Calculated properties

* amorphous InGaZnO4, O atom (neighbours Ga at 1.85 Å (which has 4 O), Ga at 1.95 Å (5 O), In at 2.11 Å (4 O); 2.51 Å from the defect) at an O vacancy (charge +1; the missing O was bonded to 3 In and 1 Ga; nearest metals In at 2.1 Å, In at 2.2 Å, In at 2.3 Å, Ga at 2.3 Å and Ga at 3.3 Å): r²SCAN (remark: a learned potential made the glass; it may ionize in a larger cell; this form is never the stable one in HSE06) net s spin on the atom (in its PAW sphere) 0.007 electrons, net p spin on the atom (in its PAW sphere) 0.031 electrons